1. [Rh(SO4)(H2O)5]+ in aqueous media, octahedral, singlet, ligand bound by 1 sulfuryl O; ligand, in any protonation state: sulfate: ωB97M-V/SMD//B3LYP-D4 with no outer waters energy of the highest occupied molecular orbital -10.406 eV, LUMO level (possibly a diffuse orbital) -0.369 eV, continuum solvation energy -544.9 kJ/mol, total dipole moment (COM origin) 26.26 D
2. aqueous [Sc(C3H2O4)2(H2O)2]⁻, octahedral, singlet, ligand bound by 4 carboxyl O; ligand, in any protonation state: malonate: ωB97M-V/SMD//B3LYP-D4 with no outer waters energy of the highest occupied molecular orbital -9.950 eV, LUMO level (possibly a diffuse orbital) 0.618 eV, continuum solvation energy -392.1 kJ/mol, total dipole moment (COM origin) 14.75 D
3. aqueous [Zr(P2O7)(H2O)6], square antiprismatic, singlet, ligand bound by 2 phosphoryl O; ligand, in any protonation state: pyrophosphate: ωB97M-V/SMD//B3LYP-D4 with no outer waters energy of the highest occupied molecular orbital -10.013 eV, LUMO level (possibly a diffuse orbital) 0.459 eV, continuum solvation energy -635.0 kJ/mol, dipole moment 46.63 D
4. monoanion [Ti(C2O4)2(OH)(H2O)]⁻ in water solution, distorted octahedral, singlet, ligand bound by 4 carboxyl O; ligand, in any protonation state: oxalate: ωB97M-V/SMD//B3LYP-D4 with no outer waters energy of the highest occupied molecular orbital -10.186 eV, LUMO level (possibly a diffuse orbital) -0.516 eV, continuum solvation energy -301.8 kJ/mol, total dipole moment (COM origin) 15.87 D
5. aqueous [Au(NO3)(OH)(H2O)2]⁺, square planar, singlet, ligand bound by 1 O; ligand, in any protonation state: nitrate: ωB97M-V/SMD//B3LYP-D4 with no outer waters energy of the highest occupied molecular orbital -11.339 eV, LUMO level (possibly a diffuse orbital) -1.906 eV, continuum solvation energy -396.9 kJ/mol, total dipole moment (COM origin) 14.47 D